Simulation summary

## SrTeF₆ in C2/m
DFT-PBEsol results
bulk modulus B_0: 15 GPa

## CaMg3C6 in Pm
DFT-r2SCAN results
bulk modulus B_0: 86 GPa

## Yb3GdCu8 in P-4m2
MACE-MPA-0 (machine-learned potential) results
bulk modulus B_0: 71 GPa

## ZrCo₂Ni₄ in I4/mmm
DFT-PBEsol results
bulk modulus B_0: 208 GPa

## CaPd12Sn3 in P4/mmm
DFT-HSE06 results
bulk modulus B_0: 141 GPa

## Ga4Si2TeSe in I-4
PET-OMAD-S (machine-learned potential) results
bulk modulus B_0: 57 GPa

## Fe₂Co₂Ge in R-3m
DFT-PBEsol results
bulk modulus B_0: 208 GPa

## Rb₂AuCuTe₂ in C2/m
PET-OMAD-S (machine-learned potential) results
bulk modulus B_0: 14 GPa

## CdHg₆SeTe₂S₄ in Cm
Stillinger-Weber (force field) results
bulk modulus B_0: 56 GPa

## Ca2PtSi in P21/m
DFT-r2SCAN results
bulk modulus B_0: 56 GPa

## Co₆BSn₂ in Fm-3m
MACE-MPA-0 (machine-learned potential) results
bulk modulus B_0: 175 GPa

## Ta₂Ti₃NbMo₁₀ in Amm2
DFT-PBEsol results
bulk modulus B_0: 228 GPa

## Sc₂MoGa₅ in I4mm
DFT-PBEsol results
bulk modulus B_0: 113 GPa

## In₃GaSe₂S₂ in Cm
PET-MAD-S 1.6+D3(BJ) (machine-learned potential) results
bulk modulus B_0: 27 GPa

## MgHf₄InN₂ in P-6m2
DFT-PBEsol results
bulk modulus B_0: 135 GPa

## Cs2TaBr6 in P-3m1
WC results
bulk modulus B_0: 13 GPa

## Ga₄BNP₄ in Cm
MACE-MPA-0 (machine-learned potential) results
bulk modulus B_0: 84 GPa

## Cd₃HgS₂Se₂ in R3m
Stillinger-Weber (force field) results
bulk modulus B_0: 59 GPa

## Mn₃Fe₂Co in Cmm2
MEAM (force field) results
bulk modulus B_0: 161 GPa

## Zr₃Au₂In in P4/mmm
PET-OMAD-S (machine-learned potential) results
bulk modulus B_0: 116 GPa

## CaWF₆ in Fm-3m
PET-MAD-S 1.6 (machine-learned potential) results
bulk modulus B_0: 63 GPa

## Li₁₂As₂BiP in Imm2
SevenNet-0 (machine-learned potential) results
bulk modulus B_0: 37 GPa

## SrO₃ in Aea2
DFT-PBEsol results
bulk modulus B_0: 63 GPa

## Ti3PdNi3P4 in Pm
SevenNet-l3i5 (machine-learned potential) results
bulk modulus B_0: 158 GPa